compound  case  functional  remark  result
amorphous phase of In-Ga-Zn-O with 10:1:1 cation stoichiometry  O atom (neighbours In at 2.06 Å (which has 5 O), In at 2.11 Å (5 O), In at 2.11 Å (6 O); 2.98 Å from the defect) at an O vacancy holding one H (charge +1; as H on metal; the missing O was bonded to 4 In; nearest metals In at 2.1 Å, In at 2.2 Å, In at 2.3 Å, In at 2.6 Å and In at 3.5 Å)  r²SCAN  such values missed their lab check; a learned potential made the glass  C_Q(¹⁷O) 5.46 MHz; asymmetry ηQ of the quadrupole coupling tensor 0.66
silicon (100) surface in the 2×1 reconstruction with one hydrogen atom bonded to each dimer atom  C atom (in C5H13O2Si; bonded to 3 H and O; one of 2 alike) of the adsorbed product of the step Si-H* + Si(nPr)(OMe)3 → Si-Si(nPr)(OMe)2* + MeOH, θ = 0.85 nm⁻²  r2SCAN on r2SCAN+rVV10 geometries  the product may have lower forms  ground-state QTAIM charge of C 0.48 e; atoms-in-molecules (AIM) charge on C with the core vacancy present and its charge counted -0.58 e; gain in QTAIM electron population of the adsorbate due to the core hole (exaggerates the charge transfer) 0.34; CLS_max − CLS_min for C 1s over like atoms (initial state) 0.05 eV
non-crystalline Al2O3 with 7.2 surface OH groups per square nanometer  trimethylaluminium adsorbed on a full inhibitor layer of aniline (bound by aniline + OH* → C6H6N* + H2O; 4.5 per nm²), A = 1.11 nm², P = 10 Pa  transition-state theory on r2SCAN+rVV10  not checked against measurements; one patch of a glass that a learned potential made; the slab has a lower form; with estimated vibrations  log10(θ) at adsorption-desorption equilibrium for the intact molecule, 250 °C, reactions ignored -12.2
polar orthorhombic ZrO2 with both Ge substitution (6.25% of cation sites) and uncompensated O-site vacancies (3.12% of O sites)  fully relaxed (zero stress), one Zr30Ge2O62 SQS realization, single ferroelectric domain, Voigt axes 1 ∥ long lattice vector and 3 ∥ P counted from fluorite  r2SCAN+rVV10  not checked against measurements  piezoelectric tensor element e31 -2.02 C/m2; piezoelectric tensor element e32 -2.18 C/m2; piezoelectric tensor element e15 -0.49 C/m2; piezoelectric tensor element e24 0.65 C/m2
otherwise H-terminated Ge(110)  band of the scissor of PH2 bonded to Ge (one mode per cell) at the reacting site after the step PH3(g) → PH2* + H* (at two bonded surface atoms (bare Ge and bare Ge)), supercell cross-section 1.4 nm²  PBEsol  not checked against measurements; the product may have lower forms  absolute IR intensity A per cell (E-field perpendicular to the surface) 0.3 km/mol
wurtzite AlN with 8.33% Mg and 8.33% Zr on the cation sublattice  (0001) film, +1% biaxial strain, one Al40Mg4Zr4N48 SQS  r2SCAN+rVV10  the same calculation in HSE06 missed its lab check  calculated band gap (counting any defect levels) 2.88 eV
monoclinic ZrO2  titanium dopant on a zirconium site, charge-state-specific ground-state geometry  r²SCAN  one charge would lose its carrier to a band; not checked against measurements  (-/2-) defect level above the top of the valence band 4.24 eV; ∂(ε(-1/-2) − E_VBM)/∂P 29 meV/GPa; pressure coefficient of the (-1/-2) transition level relative to the conduction band, as depth below the CBM -28 meV/GPa
uptake of Cl⁻ and H⁺ by [GeCl3(OH)3]²⁻ in water to form [GeCl4(OH)2]²⁻ with loss of H2O  -  ωB97M-V/SMD//B3LYP-D4 with no outer waters and a literature proton hydration energy  not checked against measurements, and ωB97M-V/SMD's mean absolute error on binding constants is 8.1 log units  decimal logarithm of the equilibrium constant K at 25 °C 5.4; standard-state reaction Gibbs free energy (25 °C) -30.7 kJ mol⁻¹
bixbyite In2O3  complex formed by an oxygen interstitial and a hydrogen interstitial defect, charge -1, atom: O with 4 In at 2.03 to 2.53 Å and 1 O at 2.44 Å, 2.4 Å from the defect  PBEsol ΔSCF on r2SCAN geometries  such values missed their lab check  O 1s core-level shift relative to the perfect crystal -1.00 eV
isolated Ag adatom on Mo(110)  -  transition-state theory on PBEsol with r2SCAN+rVV10's prefactor  the same calculation in r2SCAN+rVV10 missed its lab check on barriers  per-path rate constant for hopping in the lowest-barrier direction at 25 °C 3.9e+08 s⁻¹; per-path rate constant for hopping in the lowest-barrier direction at 100 °C 1.7e+09 s⁻¹; per-path rate constant for hopping in the lowest-barrier direction at 250 °C 9.4e+09 s⁻¹; per-path rate constant for hopping in the lowest-barrier direction at 400 °C 2.4e+10 s⁻¹
aqueous [Fe(NO3)(OH)(H2O)4]⁺  octahedral, sextet, ligand bound by 1 O; ligand, in any protonation state: nitrate  ωB97M-V/SMD//B3LYP-D4 with no outer waters  a structure keeps a stray imaginary mode  WBI(Fe–O_ligand) 0.25; bond order between iron and coordinated OH⁻ from Wiberg analysis 0.71; lowest Wiberg index between iron and an aqua ligand 0.18; greatest Fe–Ow Wiberg index among the water ligands 0.21
N dangling bond (back-bonded to two Si atoms) with added H near the Si3N4/Si(001) interface  1.4 Å into the a-Si3N4 from interface 2  HSE06  one site in one model; a lower structure may be missing; not checked against measurements  binding energy of H relative to a free H atom (positive if bound), charge state 0 before and after binding 4.83 eV; E_bind (isolated H atom reference, EF = E_VBM(Si), > 0 if bound) 4.51 eV; hydrogen binding energy referenced to the free atom for a Fermi level in the middle of the silicon band gap (positive when bound) 3.95 eV; binding energy relative to an isolated H atom with the Fermi level at the Si conduction band minimum (positive = bound) 3.39 eV
HfO2 (amorphous)  one H2O molecule, site of lowest insertion energy in one supercell, nearest atom of the unperturbed glass 2.08 Å from its center, tightest contact H–O 1.43 Å, thermal motion neglected  r2SCAN+rVV10  a learned potential made the glass; bonds of the glass change; for the intact gas, which may also react with the glass  highest harmonic eigenfrequency of the guest with the glass immobilised 2920 cm⁻¹; 2nd highest harmonic frequency of the guest (host atoms fixed) 2410 cm⁻¹; 3rd highest harmonic vibrational wavenumber of the guest in the rigid glass 1570 cm⁻¹; rigid-host harmonic frequency ω of guest mode 4 (in descending order of frequency) 1190 cm⁻¹; rigid-host harmonic frequency ω of guest mode 5 (in descending order of frequency) 1040 cm⁻¹; rigid-host harmonic frequency ω of guest mode 6 (in descending order of frequency) 760 cm⁻¹
bare W(110) surface  reaction MoO2Cl2 → MoCl* + O* + O* + Cl* (in which further bonds part too), A = 1.13 nm², P = 10 Pa  transition-state theory on optB88-vdW//r2SCAN+rVV10  r2SCAN+rVV10 missed its lab check on sticking probabilities; a higher saddle may lie on the way; a lower path may exist; other bonds change too; the adsorbed molecule has a nearly broken bond; with estimated vibrations  log10 of the forward rate constant from the adsorbed state (s⁻¹) at 250 °C 9.9
dried amorphous SiO2 substrate with exposed, strained silicon sites and 1.4 × 10¹⁴ free OH groups per cm²  O atom (in C2H3O2; bonded to C, and to Si of the surface) of reacted acetic acid (split into C2H3O2 (on Si) and H (on O)), θ = 0.69 nm⁻²  r2SCAN ΔSCF on r2SCAN+rVV10 geometries  its lab check passed, but had no case like this; one small patch, and a learned potential made the glass; the surface is metastable, as it has a lower form; other products may be lower  O 1s core-level binding energy (CLBE, from the surface's pre-adsorption vacuum level, aligned to one measured peak) 539.16 eV; XPS chemical shift of O 1s from the substrate component 0.99 eV; O 1s CLS in the initial-state approximation, relative to the substrate peak 0.92 eV; final-state component of the O 1s CLS (referenced to the substrate line) 0.07 eV
a-In-Zn-O (cation ratio In:Zn = 1:5)  Zn atom (neighbours O at 1.92, 1.96, 2.05 and 2.11 Å; H at 2.23 Å; nearest metal Zn at 2.97 Å; 2.23 Å from the defect) at interstitial H (charge 0; as H on metal; nearest metals Zn at 1.7 Å, Zn at 2.2 Å, Zn at 2.6 Å, In at 2.6 Å and Zn at 2.6 Å)  r²SCAN  a learned potential made the glass; this form is never the stable one in HSE06  l = 0 component of the spin population in the atom's PAW augmentation sphere -0.004 electrons; p-orbital spin population in the atom's PAW sphere -0.003 electrons; spin-up minus spin-down d occupation in the atom's PAW sphere 0.010 electrons